First-principles data

* diamond cubic Si, gallium-zinc pair (GaSi–ZnSi), charge 0, spin 1/2, about Cs symmetry, nucleus: Si with 1 Zn at 2.32 Å and 3 Si at 2.33 to 2.36 Å, 4.06 Å from the atom with the most spin: r2SCAN on HSE06 geometries (remark: probably depends on the cell's size) atomic spin population (Voronoi partitioning) 0.003 electrons
* 4H-SiC, chlorine replacing carbon (ClC), 4H polytype, charge +2, spin 1/2, on the hexagonal site of C, about Cs symmetry, nucleus: C with 4 Si at 1.83 to 1.90 Å, 1.83 Å from the atom with the most spin, mean of 2 alike: r2SCAN on HSE06 geometries atomic spin population (Voronoi partitioning) 0.026 electrons
* HfO2 (Pca21), vacancy of O next to a vacancy of O, charge -1, spin 1/2, on the O site with 4 Hf at a mean 2.18 Å and the O site with 4 Hf at a mean 2.18 Å, about C1 symmetry, nucleus: Hf with 6 O at 2.06 to 2.22 Å, 3.4 Å from the atom with the most spin: DD-PBE0 on HSE06 geometries (remark: this charge is never the stable one; the electron may be partly the host's own) atomic spin population (Voronoi partitioning) 0.044 electrons
* β-Si3N4, vacancy-oxygen pair (V_Si–O_i), charge +3, spin 1/2, about C1 symmetry, nucleus: Si with 4 N at 1.72 to 1.83 Å, 2.74 Å from the atom with the most spin: HSE06 atomic spin population (Voronoi partitioning) 0.011 electrons, local s-channel spin population (PAW-sphere projection) 0.002 electrons, Np↑ − Np↓ in the atom's PAW sphere 0.005 electrons, Nd↑ − Nd↓ in the atom's PAW sphere 0.003 electrons